Formula; Symmetry; Case; Theory; Remark; Result
As in place of one Al atom 4.2 Å below the Al/Ru-terminated RuAl(110) surface; -; -; rev-vdW-DF2; this method missed its lab check on pure metals; substitution energy (As taken from gaseous AsH3 minus 3/2 H2, Al returned to solid Al) -0.21 eV
aqueous conversion of [MoO2(H2PO4)(OH)(H2O)2] (distorted octahedral, singlet, ligand bound by 1 phosphoryl O, protonated at phosphoryl O ×2) to [MoO2(H2PO4)(OH)(H2O)] (octahedral, singlet, ligand bound by 2 phosphoryl O, protonated at phosphoryl O ×2); -; "balanced by liquid water; ligand, in any protonation state: phosphate"; r2SCAN-D4/SMD//B3LYP-D4 with no outer waters; not checked against measurements; standard Gibbs energy change at 25 °C 4.6 kJ/mol
acetic acid adsorbed on bare monoclinic WO3(001); -; adsorbed without dissociation, 0.92/nm²; r2SCAN+rVV10; -; adsorption energy (negative if bound) -1.47 eV
gaseous W(NH2)3⁻; -; triplet, anion of: triamidotungsten; ωB97M-V//ωB97X-D3(BJ); the singlet is spin-contaminated, so the true gap is probably about twice this; electronic energy of the singlet relative to the triplet 0.42 eV
rearranged form of fluorinated monoclinic ZrO2(-111), with F, after adsorbing 6.0 HF per nm²; -; reaction HF(g) → HF(surface, split or whole), 1.33 nm² cell; rev-vdW-DF2//r2SCAN+rVV10; "not checked against measurements; a rebuilt layer, which a real surface needn't reach"; "mean reaction energy (from zero up to this coverage) -0.98 eV; mean reaction energy (from 4.5 per nm² up to this coverage) -1.17 eV"
Mo (molybdenum); Im3̄m; hop of a single W impurity into an adjacent Mo vacancy, hop length 2.73 Å, hop vector (0.5, 0.5, 0.5) in units of the lattice vectors a, b, c; r2SCAN + a wind-force scattering model; "this method missed its lab check; the scattering model may not suit this case; its sign is often wrong in transition metals"; electron-wind coefficient K, the wind's effective charge times the resistivity (negative if pushed along the electron flow) (current along the jump) 81 μΩ cm
alpha-aluminium oxide; R3̄c; Oᵢ–Si_{Al} pair, charge-state-specific ground-state geometry; DD-r2SCAN; not checked against measurements; "relaxation volume (charge -3, Fermi level at the valence band top) 20.6 Å³; relaxation volume (charge -3, Fermi level at the conduction band bottom) -3.5 Å³; slope of the formation energy with tensile biaxial strain in the (001) plane (charge -3, Fermi level at the valence band top) -982 meV/%; slope of the formation energy with tensile strain under uniaxial stress along [100] (charge -3, Fermi level at the valence band top, minimum over orientations) -351 meV/%; slope of the formation energy with tensile strain under uniaxial stress along [100] (charge -3, Fermi level at the valence band top, maximum over orientations) -338 meV/%"
wet-etch step in which liquid water breaks the Si-C bond of Si(CH₂SiH₃)F₂-CH₂SiH₃ (cluster model for SiC or SiCO); -; pure water, 3 explicit water molecules added, direct reaction, no adduct formed; ωB97M-V/C-PCM//B3LYP-D4; this method missed its lab check; "Gibbs energy of the reactant complex relative to the separated reactants (25 °C) 29.9 kJ/mol; Gibbs energy of the transition state relative to the separated reactants (Si-O forms, Si-C breaks and 4 H transfers, 25 °C) 176.1 kJ/mol; Gibbs energy of the product complex relative to the separated reactants (25 °C) -62.9 kJ/mol"
In–N bond cleavage in InCl₂(H₂O)-NH₂ (a cluster model of InN) by OH⁻ in aqueous solution; -; 3 more waters included explicitly, 1 mol dm⁻³ etchant, proceeds by hydrolysis; ωB97M-V/SMD//B3LYP-D4; "this method missed its lab check; the metal has fewer neighbors than in many solids, so may react far more easily than its film; the metal may hold too few waters; ωB97M-V's barriers on metals are below measured ones"; "Gibbs energy barrier at 25 °C (largest rise from the reactants or any minimum reached first) 41.3 kJ/mol; log10 of the Eyring rate per bond in s⁻¹ (25 °C, 1 mol/L of etchant) 5.6"
bare copper(111); -; "reaction [C2F3O2]* + HfCp(NMe2)3 → NMe2* + [C2F3O2]Hf(C5H5)(NMe2)2* (HfCp(NMe2)3 = (cyclopentadienyl)tris(dimethylamido)hafnium) at a full inhibitor layer of CF3COOH (bound by CF3COOH → C2O2F3* + ½ H2; 6.1 per nm²), 1.48 nm² supercell"; r2SCAN+rVV10; "not checked against measurements; a surface atom is drawn up, over an unknown barrier; an unconfirmed saddle; its electronic state is in doubt; the adsorbed precursor is ionized, so this holds only at about one per cell"; activation barrier (from the adsorbed state) 2.52 eV
formation of SiHF₃ and SiH₄ from HF and SiHF₂(SiH₃) in aqueous solution; -; undissociated solutes at 1 mol L⁻¹ in pure water, no explicit solvent molecules; PBE0-D3(BJ)/SMD//B3LYP-D4; "checked against only a few measurements; the continuum hydrates HF too weakly"; Gibbs energy of reaction at 25 °C -136.1 kJ/mol
a-Si₃N₄ slab terminated by NH₂ (4.3 nm⁻²) and NH (4.3 nm⁻²); -; "reaction [C4H10O3Si]H* + HfCp(NMe2)3 → [C4H10O3Si]Hf(C5H5)(NMe2)2* + HNMe2 (HfCp(NMe2)3 = (cyclopentadienyl)tris(dimethylamido)hafnium) at a full inhibitor layer of butyltrihydroxysilane (bound by Si(nBu)(OH)3 + NH2* → SiC4H11O3* + NH3; 3.4 per nm²), 1.16 nm² slab cell, gas phase at 10 Pa"; transition-state theory on r2SCAN+rVV10; "not checked against measurements; an unconfirmed saddle; its edge-sharing tetrahedra may be unusually reactive; one patch of a glass that a learned potential made; the separated products may be too high; the slab has a lower form; with estimated vibrations"; "log10 of the net rate per site in s⁻¹, ignoring competing reactions (150 °C) -6.1; log10 of the net rate per site in s⁻¹, ignoring competing reactions (250 °C) -6.1; log10 of the net rate per site in s⁻¹, ignoring competing reactions (350 °C) -6.1"
a-GaZnO (Ga:Zn = 1:2); -; "Zn atom (bonded to 4 O; 3.33 Å from the defect) at an O vacancy holding one H (charge -1; as H on metal; the missing O was bonded to 1 Ga and 3 Zn; nearest metals Zn at 1.5 Å, Zn at 1.6 Å, Zn at 1.8 Å, Zn at 2.0 Å and Zn at 3.3 Å)"; LAK on r2SCAN geometries; "such values missed their lab check; a learned potential made the glass; metals trap two of the electrons, and in HSE06 such forms are almost never as stable as charge +1"; quadrupole coupling C_Q of ⁶⁷Zn 12.5 MHz
non-crystalline In–Ga–Zn oxide with [In]:[Ga]:[Zn] = 3:1:1; -; "O atom (bonded to 3 In; to 4 In without the defect; 2.06 Å from the defect) at interstitial H (charge +1; as a hydroxyl; nearest metals In at 2.5 Å, Zn at 2.6 Å, In at 2.8 Å, In at 2.8 Å and Zn at 2.8 Å)"; DFT (r2SCAN); "not checked against measurements; a learned potential made the glass; includes a lasting rearrangement of the glass; without the cell's charged background, about 0.2 eV higher per unit of positive charge; with the core hole its sign may differ"; "initial-state O 1s binding-energy shift (relative to its element's mean in the defect-free film) -0.02 eV; initial-state O 1s binding-energy shift (relative to the same atom without the defect) -0.29 eV"
Si (elemental silicon); -; Znᵢ center; r2SCAN with HSE06 band edges; "a lower state may be missing; a further charge may be stable"; lowest stable charge 0.00 e
4H-SiC; P63mc; Cu on Si's site, in its lowest form at each charge; DD-r2SCAN; not checked against measurements; "lowest principal value of the elastic dipole (positive if it expands the crystal) (charge -2, Fermi level at the valence band top) 0.0 eV; middle principal value of the elastic dipole (positive if it expands the crystal) (charge -2, Fermi level at the valence band top) 6.2 eV; highest principal value of the elastic dipole (positive if it expands the crystal) (charge -2, Fermi level at the valence band top) 14.8 eV"
a-InGaZnO₄ model prepared by cooling at 3 K/ps; -; O atom (bonded to 1 In, 1 Ga and 2 Zn at 1.89 to 2.25 Å), defect-free, melt-quenched sample 2; HSE06 on r2SCAN geometries; "such values missed their lab check; a learned potential made the glass"; quadrupole coupling C_Q of ¹⁷O -1.94 MHz
fluorinated β-Ga₂O₃(010) with 11.6×10¹⁴ F/cm²; -; reaction Ga* + F* + SiBr4(g) → GaBr* + SiFBr3(g) at a top Ga atom (originally bonded to 3 F and 2 O), 1.37 nm² surface cell; RPBE//r2SCAN+rVV10; "not checked against measurements; the surface is metastable, as it has a lower form"; reaction energy of the ligand's uptake -0.85 eV
gaseous Mo(O)EtCl; -; name: chloro(ethyl)oxomolybdenum; PBE0-D3(BJ)//ωB97X-D3(BJ); a ground state's spin is unsure; electronic energy of the triplet relative to the singlet -0.09 eV
clean AlN(101̄0) slab; -; "surface N atom (bonded to 3 Al, and to Si of the adsorbate; 0.1 Å above the adsorbate-free surface's top heavy atom) beside reacted SiH2Cl2 (split into ClH2Si (on Al and N) and Cl (on Al)), coverage = 1.08/nm2"; HSE06 ΔSCF on r2SCAN+rVV10 geometries; "its lab check passed, but had no case like this; other products may be lower"; "core-level N 1s binding energy (from the vacuum level of the adsorbate-free surface, calibrated to one measured line) 402.38 eV; core-level N 1s binding-energy shift (relative to the substrate's own line) 1.26 eV"
Rh (metallic rhodium); Fm3̄m; hop of a single Zn impurity into an adjacent Rh vacancy, hop length 2.69 Å, hop vector (0, 0.5, 0.5) in units of the lattice vectors a, b, c; r2SCAN + a wind-force scattering model; "this method missed its lab check; its sign is often wrong in transition metals"; electron-wind coefficient K, the wind's effective charge times the resistivity (negative if pushed along the electron flow) (current along the jump) 30 μΩ cm
Al(NMe2)3 adsorbed on bare Ge(100), with buckled dimers (p(2×2)); -; adsorbed without dissociation, 0.78/nm²; RPBE-D3//r2SCAN+rVV10; "the same calculation in r2SCAN+rVV10 missed its lab check; counts from the monomer, though the vapour can be largely dimers"; adsorption energy (negative if bound) -1.98 eV
W substituting for In, with extra H, close to the interface of amorphous Al₂O₃ with bixbyite-type In₂O₃(001); -; 3.7 Å inside the bixbyite In₂O₃ layer, measured from interface 1; HISS; "one site in one model; the passivant doesn't stay bonded at the defect; the same calculation in HSE06 missed its lab check"; "transition level above valence band of bixbyite In2O3 (+4/+3) 2.36 eV; transition level above valence band of bixbyite In2O3 (+3/+2) 3.24 eV"
bare bixbyite Y2O3(111); -; reaction Y* + 3 HCl(g) + NH3(g) → Y vacancy holding 3 H + YCl3(NH3)(g) at a top Y atom (originally bonded to 5 O), 1.94 nm² cell; rev-vdW-DF2//r2SCAN+rVV10; not checked against measurements; overall reaction energy per atom removed -1.54 eV